Compound & System & Theory & Remark & Isotropic ¹¹⁵In HFCC [MHz] & Principal hyperfine parameter A_ii of ¹¹⁵In (smallest in magnitude) [MHz] & Second-strongest principal hyperfine coupling to the indium-115 nucleus [MHz] & Principal hyperfine parameter A_ii of ¹¹⁵In (largest in magnitude) [MHz] \\
\hline
a-InGaZnO4 at a low density of 5.53 g/cm³ & In atom (neighbours O at 2.03, 2.14, 2.18 and 2.25 Å; nearest metal Zn at 2.96 Å; 1.88 Å from the defect) with the most spin in its sphere at an O vacancy (charge +1; the missing O was bonded to 2 In and 2 Zn; nearest metals In at 1.9 Å, In at 2.2 Å, Zn at 2.4 Å, Zn at 3.1 Å and Zn at 3.6 Å) & HSE06 on r2SCAN geometries & not checked against measurements; a learned potential made the glass; this method's Ga and In couplings were 30 to 70% too small in two measured radicals; the isotropic part lacks core polarization; this form is never the stable one in HSE06 & 2801 & 2721 & 2724 & 2957 \\
amorphous mixed oxide of indium, gallium and zinc in the atomic proportions 1:3:2 & In atom (neighbours O at 2.14, 2.24, 2.25, 2.28, 2.28 and 2.30 Å; nearest metal In at 3.33 Å; 5.19 Å from the defect) at an O vacancy holding one H (charge 0; as H on metal; the missing O was bonded to 2 Ga and 1 Zn; nearest metals Ga at 1.8 Å, Ga at 1.9 Å, Zn at 2.6 Å, Ga at 3.5 Å and Zn at 3.6 Å) & DFT (r2SCAN) & not checked against measurements; a learned potential made the glass; this method's Ga and In couplings were 30 to 70% too small in two measured radicals; the isotropic part lacks core polarization; this form is never the stable one in HSE06 & 65.1 & 64.3 & 64.5 & 66.4 \\
amorphous In-Ga-O with In:Ga = 1:2 & In atom (neighbours O at 2.09, 2.09 and 2.28 Å; nearest metal Ga at 3.04 Å; 2.22 Å from the defect) with the most spin in its sphere at an O vacancy holding one H (charge 0; as H on metal; the missing O was bonded to 2 In and 1 Ga; nearest metals Ga at 1.8 Å, In at 2.2 Å, In at 2.3 Å, Ga at 3.0 Å and Ga at 3.4 Å) & LAK on r2SCAN geometries & not checked against measurements; a learned potential made the glass; the isotropic part lacks core polarization; this form is never the stable one in HSE06 & 7875 & 7772 & 7776 & 8078 \\
amorphous mixed oxide of indium, gallium and zinc in the atomic proportions 1:1:2 & In atom (neighbours O at 2.12, 2.15, 2.17, 2.22, 2.39 and 2.54 Å; nearest metal Zn at 2.87 Å; 4.62 Å from the defect) at an O vacancy (charge +1; the missing O was bonded to 1 In and 2 Zn; nearest metals Zn at 2.0 Å, Zn at 2.3 Å, In at 2.3 Å, Ga at 3.3 Å and Ga at 3.5 Å) & DFT (r2SCAN) & not checked against measurements; a learned potential made the glass; it may ionize in a larger cell; this method's Ga and In couplings were 30 to 70% too small in two measured radicals; the isotropic part lacks core polarization; this form is never the stable one in HSE06 & 223 & 221 & 222 & 226 \\
amorphous mixed oxide of indium, gallium and zinc in the atomic proportions 3:2:1 & In atom (neighbours O at 2.13, 2.16, 2.16 and 2.26 Å; H at 2.32 Å; nearest metal In at 3.20 Å; 2.0 Å from the defect) at an O vacancy holding one H (charge 0; as H on metal; the missing O was bonded to 3 In; nearest metals In at 2.0 Å, In at 2.3 Å, In at 2.5 Å, In at 3.0 Å and In at 3.5 Å) & LAK on r2SCAN geometries & not checked against measurements; a learned potential made the glass; it may ionize in a larger cell; the isotropic part lacks core polarization; this form is never the stable one in HSE06 & 1541 & 1500 & 1506 & 1616 \\
amorphous In-Ga-Zn oxide (In:Ga:Zn = 1:2:1) & In atom (neighbours O at 2.13, 2.18, 2.20, 2.22 and 2.46 Å; nearest metal Zn at 3.15 Å; 1.93 Å from the defect) with the most spin in its sphere at an O vacancy (charge +1; the missing O was bonded to 1 In, 1 Ga and 1 Zn; nearest metals In at 1.9 Å, Zn at 2.0 Å, Ga at 2.7 Å, Zn at 3.4 Å and Ga at 3.5 Å) & LAK on r2SCAN geometries & not checked against measurements; a learned potential made the glass; it may ionize in a larger cell; the isotropic part lacks core polarization; this form is never the stable one in HSE06 & 3666 & 3595 & 3596 & 3809 \\